DFT results

scalar-relativistic r2SCAN predicts that an isolated pair of neutral Mg and Cs atoms (lowest electronic state found) has a HOMO eigenvalue at an interatomic distance of 1.8 Å of -2.61 eV, a HOMO eigenvalue at an interatomic distance of 2 Å of -2.54 eV, a HOMO eigenvalue at an interatomic distance of 2.2 Å of -2.38 eV, a HOMO eigenvalue at an interatomic distance of 2.4 Å of -2.21 eV, a HOMO eigenvalue at an interatomic distance of 2.6 Å of -2.05 eV and a HOMO eigenvalue at an interatomic distance of 2.8 Å of -1.92 eV. scalar-relativistic r2SCAN gives a two-atom system of uncharged N and K in free space (most stable electronic state found) a HOMO eigenvalue at an interatomic distance of 0.1 Å of -3.27 eV, a HOMO eigenvalue at an interatomic distance of 0.125 Å of -2.34 eV, a HOMO eigenvalue at an interatomic distance of 0.15 Å of -1.89 eV, a HOMO eigenvalue at an interatomic distance of 0.2 Å of -1.79 eV, a HOMO eigenvalue at an interatomic distance of 0.25 Å of -2.03 eV and a HOMO eigenvalue at an interatomic distance of 0.3 Å of -2.19 eV. scalar-relativistic r2SCAN predicts that a two-atom system of uncharged Mo and Pt in free space (most stable electronic state found) has a HOMO eigenvalue at an interatomic distance of 0.35 Å of -3.35 eV, a HOMO eigenvalue at an interatomic distance of 0.4 Å of -3.04 eV, a HOMO eigenvalue at an interatomic distance of 0.45 Å of -2.58 eV, a HOMO eigenvalue at an interatomic distance of 0.5 Å of -3.04 eV, a HOMO eigenvalue at an interatomic distance of 0.6 Å of -3.25 eV and a HOMO eigenvalue at an interatomic distance of 0.7 Å of -3.95 eV. scalar-relativistic r2SCAN gives a two-atom system of uncharged N and V in free space (most stable electronic state found) a HOMO eigenvalue at an interatomic distance of 0.8 Å of -2.93 eV, a HOMO eigenvalue at an interatomic distance of 0.9 Å of -3.10 eV, a HOMO eigenvalue at an interatomic distance of 1 Å of -3.35 eV, a HOMO eigenvalue at an interatomic distance of 1.1 Å of -3.67 eV, a HOMO eigenvalue at an interatomic distance of 1.2 Å of -3.99 eV and a HOMO eigenvalue at an interatomic distance of 1.3 Å of -4.29 eV. scalar-relativistic r2SCAN predicts that a two-atom system of uncharged As and Hf in free space (most stable electronic state found) has a HOMO eigenvalue at an interatomic distance of 0.8 Å of -3.87 eV, a HOMO eigenvalue at an interatomic distance of 0.9 Å of -4.16 eV, a HOMO eigenvalue at an interatomic distance of 1 Å of -4.32 eV, a HOMO eigenvalue at an interatomic distance of 1.1 Å of -4.27 eV, a HOMO eigenvalue at an interatomic distance of 1.2 Å of -3.70 eV and a HOMO eigenvalue at an interatomic distance of 1.3 Å of -4.06 eV. scalar-relativistic r2SCAN gives a two-atom system of uncharged K and Os in free space (most stable electronic state found) a HOMO eigenvalue at an interatomic distance of 0.7 Å of -3.90 eV, a HOMO eigenvalue at an interatomic distance of 0.8 Å of -5.27 eV, a HOMO eigenvalue at an interatomic distance of 0.9 Å of -5.92 eV, a HOMO eigenvalue at an interatomic distance of 1 Å of -5.24 eV, a HOMO eigenvalue at an interatomic distance of 1.1 Å of -4.87 eV and a HOMO eigenvalue at an interatomic distance of 1.2 Å of -4.68 eV. scalar-relativistic r2SCAN gives an isolated pair of neutral Li and O atoms (lowest electronic state found) a HOMO eigenvalue at an interatomic distance of 0.6 Å of -3.68 eV, a HOMO eigenvalue at an interatomic distance of 0.7 Å of -3.72 eV, a HOMO eigenvalue at an interatomic distance of 0.8 Å of -4.37 eV, a HOMO eigenvalue at an interatomic distance of 0.9 Å of -5.77 eV, a HOMO eigenvalue at an interatomic distance of 1 Å of -7.05 eV and a HOMO eigenvalue at an interatomic distance of 1.1 Å of -6.58 eV. scalar-relativistic r2SCAN predicts that an isolated pair of neutral Ne atoms (lowest electronic state found) has a HOMO eigenvalue at an interatomic distance of 0.1 Å of -2.34 eV, a HOMO eigenvalue at an interatomic distance of 0.125 Å of -2.00 eV, a HOMO eigenvalue at an interatomic distance of 0.15 Å of -4.40 eV, a HOMO eigenvalue at an interatomic distance of 0.2 Å of -9.80 eV, a HOMO eigenvalue at an interatomic distance of 0.25 Å of -7.50 eV and a HOMO eigenvalue at an interatomic distance of 0.3 Å of -5.61 eV. scalar-relativistic r2SCAN predicts that a two-atom system of uncharged Mo and Ru in free space (most stable electronic state found) has a HOMO eigenvalue at an interatomic distance of 1.3 Å of -3.30 eV, a HOMO eigenvalue at an interatomic distance of 1.4 Å of -3.05 eV, a HOMO eigenvalue at an interatomic distance of 1.5 Å of -3.02 eV, a HOMO eigenvalue at an interatomic distance of 1.6 Å of -3.26 eV, a HOMO eigenvalue at an interatomic distance of 1.8 Å of -3.61 eV and a HOMO eigenvalue at an interatomic distance of 2 Å of -3.73 eV. scalar-relativistic r2SCAN gives a two-atom system of uncharged Ne and Zr in free space (most stable electronic state found) a HOMO eigenvalue at an interatomic distance of 1.1 Å of -3.91 eV, a HOMO eigenvalue at an interatomic distance of 1.2 Å of -3.74 eV, a HOMO eigenvalue at an interatomic distance of 1.3 Å of -3.58 eV, a HOMO eigenvalue at an interatomic distance of 1.4 Å of -3.51 eV, a HOMO eigenvalue at an interatomic distance of 1.5 Å of -3.49 eV and a HOMO eigenvalue at an interatomic distance of 1.6 Å of -3.04 eV. scalar-relativistic r2SCAN predicts that a two-atom system of uncharged Mn and Pb in free space (most stable electronic state found) has a HOMO eigenvalue at an interatomic distance of 1.4 Å of -4.20 eV, a HOMO eigenvalue at an interatomic distance of 1.5 Å of -4.31 eV, a HOMO eigenvalue at an interatomic distance of 1.6 Å of -4.29 eV, a HOMO eigenvalue at an interatomic distance of 1.8 Å of -4.34 eV, a HOMO eigenvalue at an interatomic distance of 2 Å of -4.59 eV and a HOMO eigenvalue at an interatomic distance of 2.2 Å of -4.79 eV. scalar-relativistic r2SCAN gives a two-atom system of uncharged Br and Cd in free space (most stable electronic state found) a HOMO eigenvalue at an interatomic distance of 1.3 Å of -3.79 eV, a HOMO eigenvalue at an interatomic distance of 1.4 Å of -4.04 eV, a HOMO eigenvalue at an interatomic distance of 1.5 Å of -4.26 eV, a HOMO eigenvalue at an interatomic distance of 1.6 Å of -4.46 eV, a HOMO eigenvalue at an interatomic distance of 1.8 Å of -4.81 eV and a HOMO eigenvalue at an interatomic distance of 2 Å of -5.14 eV.